Calculated properties

[ωB97M-V//ωB97X-D3(BJ)] the gas-phase dissociation SePhCl⁻ → SePh + Cl⁻ (remark: not checked against measurements): dissociation energy at 0 K = 0.60 eV
[rev-vdW-DF2] SiO2(101) (α-cristobalite, 4.9 single silanols/nm²), band of the O-H stretch of OH bonded to Si (one mode per cell) at the reacting site after the step O-HfCl3* + H2O2 → O-HfCl2(OOH)* + HCl (earlier: HfCl4 binds at O-H and loses Cl as HCl), lateral cell size 1.6 nm² (remark: such values missed their lab check in r2SCAN+rVV10; the product may have lower forms): harmonic wavenumber = 3658 cm-1
[HISS] hydrogen interstitial defect in a-In-Y-O, In/Y = 5/1, mean over sites, Fermi level at the conduction band minimum, against ½H2 (remark: a learned potential made the glass; not checked against measurements): formation energy (charge +1) = -0.45 eV, formation energy (charge -1, counting only the hydride at -1) = 0.78 eV
[optB88-vdW//rev-vdW-DF2] reaction CH3C(CH2)CH2* → tmm* + H* on Al/Cu-terminated η2-CuAl(001) (axes b < c < a), tmm: trimethylenemethane (remark: the same calculation in rev-vdW-DF2 missed its lab check; the barrier may be too low, as DFT didn't follow the whole path): activation barrier from the adsorbed reactant = 0.89 eV
[hybrid DFT (HSE06)] AlN (aluminum nitride), magnesium-on-aluminum substitution paired with a zirconium-on-aluminum substitution, energetically preferred configuration in each charge state (remark: not checked against measurements): change in formation energy at a hydrostatic volume change of -1.5% (charge +1, Fermi level at the valence band top) = 271 meV, change in formation energy at a hydrostatic volume change of +1.5% (charge +1, Fermi level at the valence band top) = -265 meV, change in formation energy at -2% biaxial strain in the (001) plane (charge +1, Fermi level at the valence band top) = 577 meV, change in formation energy at +2% biaxial strain in the (001) plane (charge +1, Fermi level at the valence band top) = -592 meV, change in formation energy at -1% strain under uniaxial stress along [100] in the most favourable orientation (charge +1, Fermi level at the valence band top) = 97 meV, change in formation energy at +1% strain under uniaxial stress along [100] in the most favourable orientation (charge +1, Fermi level at the valence band top) = -106 meV
[r²SCAN on HSE06 geometries] MgO (magnesium oxide), aluminum-on-magnesium substitution paired with a boron-on-magnesium substitution, charge +1, spin 1/2, about Cs symmetry, nucleus: O with 1 B at 1.53 Å and 5 Mg at 2.09 to 2.39 Å, 1.53 Å from the atom with the most spin, mean of 2 alike (remark: in a test radical the isotropic part was over 25% off the all-electron value): isotropic ¹⁷O hyperfine coupling a = -70.8 MHz, axial ¹⁷O hyperfine coupling b (A∥ = a + 2b) = -6.20 MHz
[r²SCAN+rVV10] a bilayer of SnSSe (Se-Sn-S from the bottom) on SnSSe (S-Sn-Se from the bottom) in AbC CbA stacking, sites lettered from the bottom, anions in capitals (remark: not checked against measurements): energy relative to AbC AcB stacking = 78.18 meV per unit cell, interlayer spacing between the facing atomic planes = 3.907 Å
[harmonic transition-state theory on rev-vdW-DF2] reaction Ni(dmap)2* → Ni(CH3N(CH3)CH2C(CH3)O)(dmap)* + H* on Al-terminated NiAl(100), dmap: 1-dimethylamino-2-propoxide (remark: this method missed its lab check on barriers; close to its periodic image, so may depend on the cell's size; the barrier may be too low, as DFT didn't follow the whole path): log10 of the backward rate constant in s⁻¹ (300 °C, per site at unit coverages) = 3.8
[r²SCAN ΔSCF on r²SCAN+rVV10 geometries] (100)-oriented Si0.5Ge0.5 with a bare surface (tilted dimers, p(2×2) superstructure), C atom (bonded to 3 H and C) of intact adsorbed EtOH, θ = 0.82 nm⁻² (remark: one random arrangement of the alloy): core-level C 1s binding energy (from the vacuum level of the adsorbate-free surface, calibrated to one measured line) = 290.76 eV
[HSE06 on r²SCAN geometries] amorphous In-Zn-O with In:Zn = 5:1, O atom (bonded to 3 In at 2.03 to 2.10 Å), sample 3, generated by quenching, no defect introduced (remark: such values missed their lab check; a learned potential made the glass): quadrupole coupling C_Q of ¹⁷O = 4.88 MHz
[PBEsol on HSE06 geometries] m-zirconia, indium-on-zirconium substitution, charge 0, spin 1/2, about C1 symmetry, nucleus: O with 3 Zr at 2.10 to 2.17 Å and 1 O at 2.33 Å, 2.33 Å from the atom with the most spin (remark: a lower, rearranged state exists): isotropic ¹⁷O hyperfine coupling a = -30.1 MHz, axial ¹⁷O hyperfine coupling b (A∥ = a + 2b) = -45.7 MHz, quadrupole coupling eQVzz/h of ¹⁷O = -4.50 MHz, net spin on the atom (in its Voronoi cell) = 0.298 electrons
[RPBE on rescaled r²SCAN geometries] RhSi [Pnma], S migration by the interstitial mechanism, on the way S takes a site of Si and pushes that atom out (remark: not checked against measurements): migration barrier for diffusion in three dimensions (without zero-point energy) = 1.23 eV, migration barrier for diffusion in three dimensions (with zero-point energy from r2SCAN) = 1.19 eV
[DFT (r2SCAN)] alpha-alumina, hafnium-on-aluminum substitution paired with the oxygen self-interstitial, charge state +2, C1 symmetry: bond length O-O (at the defect) = 1.380 Å, net spin moment = 1 μB
[hybrid DFT (HSE06)] β-gallium oxide [C2/m], molybdenum-on-gallium substitution, charge +2, spin 1/2, on the Ga site with 6 O at a mean 2.00 Å, about Cs symmetry, nucleus: Mo with 6 O at 1.90 to 2.09 Å, part of the defect and with the most spin (remark: transition-metal guests' couplings missed their lab check; the orbital term is left out, and may be large): principal ⁹⁵Mo hyperfine value (smallest in size) = 33.0 MHz, principal ⁹⁵Mo hyperfine value (middle in size) = 48.5 MHz, principal ⁹⁵Mo hyperfine value (largest in size) = 146 MHz, core-polarization part of the isotropic ⁹⁵Mo hyperfine coupling = 19.2 MHz
[DFT-PBEsol] wurtzite AlN with 25% Be and 25% Ge on the cation sublattice, stress-free, one Al24Be12Ge12N48 SQS, most favourable unconstrained ferroelectric reversal path identified in a cell of 48 f.u. (remark: not checked against measurements): switching barrier = 90.4 meV per formula unit
[HSE06 on r²SCAN geometries] amorphous Ga-Zn-O with Ga:Zn = 2:1, Zn atom (bonded to 3 O at 1.91 to 1.96 Å), sample 4, generated by quenching, no defect introduced (remark: such values missed their lab check; a learned potential made the glass): quadrupole coupling C_Q of ⁶⁷Zn = 43.9 MHz
[rev-vdW-DF2 on r²SCAN+rVV10 geometries] amorphous La2O3 network, reaction La-O + NH3 → La-NH2 + H-O of one molecule with one La-O bond, one representative scissile bond (2.34 Å), attacked La centre bound to 7 O, leaving-group O bound to 4 La at 96°, 102° and 102° to the scissile bond (remark: barely checked against measurements; a learned potential made the glass; other bonds change too; probably about 0.2 eV too low, to judge by coupled cluster on molecules; the search is unsure in glasses with a metal; includes the molecule's move from another atom, where it may react more easily; the attacked bond doesn't fully break; a higher saddle may lie on the way): activation barrier (from the molecule's lowest state beside the bond) = 1.42 eV
[HSE06 on r²SCAN geometries] heavily doped Si (Fd-3m) with S substituting for 0.781% of the host atoms (3.9×10²⁰ cm⁻³), periodically doped with neutral impurities, r2SCAN cell parameters from before doping, excluding SOC (remark: not checked against measurements; its carriers are neither clearly free nor bound; the conduction band edge is ill-defined): shift on doping of the lowest level into which the conduction band edge splits = -0.253 eV, spectral weight of the lowest level into which the conduction band edge splits = 40 %, shift on doping of the second-lowest level into which the conduction band edge splits = 0.047 eV, spectral weight of the second-lowest level into which the conduction band edge splits = 38 %, shift on doping of the third-lowest level into which the conduction band edge splits = 0.209 eV, spectral weight of the third-lowest level into which the conduction band edge splits = 21 %
[DFT (r2SCAN)] oxygen vacancy near the a-HfO2/a-Al2O3 interface, z = 5.5 Å into a-HfO2 (z = 0 at interface 1), bonding neighbors: 3 Hf (remark: one site in one model; not converged with the cell's size; a lower structure may be missing; the same calculation in HSE06 missed its lab check): effective correlation energy U (charge +1) = -0.44 eV
[RPBE//rev-vdW-DF2] loss of one Cl from surface-bound AlCpCl2, with AlCpCl and Cl both left adsorbed, on Al/Rh-terminated RhAl(110) (remark: an adsorbate's ring lies on the surface, and has nearly left its metal): activation barrier from the adsorbed reactant = 0.30 eV
[RPBE//r²SCAN+rVV10] (2×2) reconstruction of clean InAs(111)B, reaction Al(CH3)3(g) → Al(CH3)2* + CH3* (dissociative adsorption) at two atoms of one trimer (bare As and bare As), 1.92 nm² slab cell (remark: not checked against measurements): adsorption energy before reaction (negative if bound) = 0.17 eV, reaction energy (from the separated reactants to the product, at the best site found) = 0.04 eV
[HSE06 on r²SCAN geometries] amorphous Ga-Zn-O with Ga:Zn = 1:1, O atom (bonded to 3 Zn at 1.90 to 1.92 Å), sample 3, generated by quenching, no defect introduced (remark: such values missed their lab check; a learned potential made the glass): quadrupole coupling C_Q of ¹⁷O = 5.48 MHz
[hybrid DFT (HSE06)] 4H-SiC [P63mc], Ga on Si's site next to Si on C's site, 4H polytype, charge 0, spin 1/2, on the hexagonal site of Si and the quasi-cubic site of C, about Cs symmetry, nucleus: C with 3 Si at 1.85 to 1.86 Å and 1 Ga at 1.95 Å, 3.28 Å from the atom with the most spin: principal ¹³C hyperfine value (smallest in size) = 1.34 MHz, principal ¹³C hyperfine value (middle in size) = 1.65 MHz, principal ¹³C hyperfine value (largest in size) = 15.4 MHz, core-polarization part of the isotropic ¹³C hyperfine coupling = -4.60 MHz
[DFT (r2SCAN)] PdSi (palladium monosilicide) [Pnma], free-standing (010) slab, 0.86 nm thick,, 5-atomic-layer-thick film (remark: this method missed its lab check on elements' work functions): work function = 4.71 eV
[HSE06 on r²SCAN geometries] CdTe (space group F-43m) doped with 9.0×10²⁰ cm⁻³ Na occupying 6.25% of the Cd sublattice, ordered doping with neutral centers, lattice parameters constrained to undoped r2SCAN+rVV10 values, excluding spin-orbit coupling (remark: not checked against measurements): band velocity relative to the undoped band's (corrected for the array's band folding, at the Fermi surface) = 0.91, spectral weight kept by the unfolded band (at the Fermi surface) = 90 %, share of the band on Na (at the Fermi surface) = 0.2 %, share of the band on the replaced atom before doping (at the Fermi surface) = 1.0 %
[r²SCAN+rVV10] oxygen-deficient monoclinic HfO2 (P21/c) with Y at a cation fraction of 12.5%, compensating vacancies at 3.12% of the oxygen positions and plane-by-plane dopant filling of contiguous cation planes normal to the polar cell's b axis, Hf28Y4O62 supercell, cell shape and volume relaxed to zero stress: effective coordination number of Y = 6.1, mean bond length of Y = 2.233 Å, effective coordination number of Hf = 6.6, mean bond length of Hf = 2.124 Å, effective coordination number of O = 3.4, mean bond length of O = 2.134 Å
[DD-PBE0 on HSE06 geometries] ordered Hf0.5Zr0.5O2 [Pc], tungsten-on-hafnium substitution paired with an yttrium-on-hafnium substitution, polar orthorhombic phase, Hf and Zr in alternate (001) planes, charge -1, spin 1, about C1 symmetry, nucleus: Zr with 7 O at 2.05 to 2.24 Å, 3.43 Å from the atom with the most spin (remark: hardly checked against measurements for such a metal; the isotropic part lacks core polarization): axial ⁹¹Zr hyperfine coupling b (A∥ = a + 2b) = -0.41 MHz
[r²SCAN+rVV10] clean Cu2O(111), top Cu atom (originally bonded to 1 O) carrying 1 Cl and 1 CO (the surface has 1 H on its O atoms), lateral cell area of 1.24 nm² (remark: a state may be metastable; its electronic state is in doubt): Bader charge of the Cu atom = 0.48 e, total Bader charge of the ligands = -0.66 e, outward displacement of the Cu atom = 1.96 Å, number of the Cu atom's remaining bonds to the surface = 0
[DFT (r2SCAN)] Pca2₁ Hf0.25Zr0.75O2 with 6.25% Si on the cation sites, unstressed, one Zr23Hf7Si2O64 SQS, uniform polarization inversion, SA-type oxygen displacement across the cation planes, Pbcm structure on the path (remark: the same calculation in r2SCAN+rVV10 missed its lab check; a more distorted form of the stress-free polar phase is lower; real films switch at far lower fields): intrinsic coercive field from the path's steepest slope (forward) = 18.7 MV/cm, intrinsic coercive field from the path's steepest slope (backward) = 18.2 MV/cm
[hybrid DFT (HSE06)] Ge dangling bond (backed by two O and one Ge) with added NH2 near the interface of GeO2 on Ge(001) (model 2), 1.2 Å deep in a-GeO2, measured from interface 1 (remark: one site in one model; the site was built around H, so may be tight; a lower structure may be missing; its depth differs with its charge; not checked against measurements): binding energy (positive if bound) relative to a free NH2 radical (charge 0 before and after) = 3.53 eV, binding energy (positive if bound) relative to a free NH2 radical (Fermi level at the VBM of Ge) = 2.91 eV, binding energy (positive if bound) relative to a free NH2 radical (Fermi level at mid-gap of Ge) = 3.25 eV, binding energy (positive if bound) relative to a free NH2 radical (Fermi level at the CBM of Ge) = 3.24 eV
[r²SCAN on HSE06 geometries] GaAs (gallium arsenide), interstitial iridium atom, charge +2, spin 1/2, about Cs symmetry, nucleus: As with 4 Ga at 2.45 to 2.46 Å, 6.19 Å from the atom with the most spin, mean of 2 alike: quadrupole coupling eQVzz/h of ⁷⁵As = 9.52 MHz, net spin on the atom (in its Voronoi cell) = 0.020 electrons
[r²SCAN molecular dynamics] clean TiN(100) surface, one impact of a neutral 50 eV Ar atom, at normal incidence, trajectory 0.63 Å from the outermost N and 1.49 Å from Ti lying 0.2 Å below the top, 0 K substrate, depths referenced to the uppermost host atom, positive downward, negative above it (remark: one trajectory, not a mean): gain in potential energy (at 24.6 fs) = 22.59 eV, gain in potential energy (at 31.9 fs) = 21.97 eV, gain in potential energy (at 93 fs) = 34.14 eV, gain in potential energy (at 149.4 fs) = 26.64 eV, gain in potential energy (at 174.8 fs) = 20.12 eV, gain in potential energy (at 204.8 fs) = 15.56 eV